Simulation summary

With Boltzmann equation in PET-MAD, on a structure that the potential relaxed and DFT didn't, we obtain for AcLaO3 (P-3m1) (temperature: 300) a share of the lattice thermal conductivity that is tunnelling between modes at 300 K by the Boltzmann equation in a learned potential of 9 %, a share of the heat-carrying phonons' scattering that is by four-phonon collisions at 300 K by the Boltzmann equation in a learned potential of 13 % and a free path beyond which half of the heat is carried at 300 K by the Boltzmann equation in a learned potential of 10.6 nm.
With PBEsol, from the optical spectrum, we obtain for Au2Na2Sn (R-3m) (wavelength: 633, thickness: 10) a plasma energy of the free electrons of 6.12 eV.
Calculations on InPt2Zr (P63/mmc) with r2SCAN yield a spin polarisation of the current, negative for the minority spin of 0.0 %, a lowest plasma frequency of any direction of 3.82 eV, a highest plasma frequency of any direction of 4.74 eV, a resistivity times mean free path of 13.8 10⁻¹⁶ Ω m², a resistivity times mean free path, along the best axis of 12.7 10⁻¹⁶ Ω m² and a resistivity times mean free path, along the worst axis of 16.7 10⁻¹⁶ Ω m².
With r2SCAN, we obtain for AuPtSb2Sc2 (P-4m2) a phonon-limited resistivity at 300 K along the best direction in r2SCAN of 121.83 μΩ cm, a ratio of the highest to the lowest resistivity by direction in r2SCAN of 1.01, a phonon-limited resistivity at 77 K by Ziman's formula in r2SCAN of 25.55 μΩ cm, a rise of the phonon-limited resistivity with temperature at 300 K in r2SCAN of 0.35 % per K, a Drude lifetime of the electrons at 300 K in r2SCAN of 4.2 fs and a plasma energy in r2SCAN of 3.09 eV.
With vdW-DF3-opt2, we obtain for PbFCl-type CaBrF (P4/nmm) a density of 3.90 g/cm³ and an energy above competing phases of -32 meV/atom.
With r2SCAN, we obtain for NaNi3O5Zn (P-1) an energy of formation of -1.30 eV/atom.
With r²SCAN+rVV10, we obtain for CaSbScTe (P4/mmm) an energy of formation of -1.40 eV/atom.
With r²SCAN+D4, we obtain for Cl2O5Y4 (R-3m) a lowest optical vibration at Γ of 53 cm⁻¹, a highest vibration at Γ, with the longitudinal shift of 587 cm⁻¹ and a least principal static permittivity of 6.49.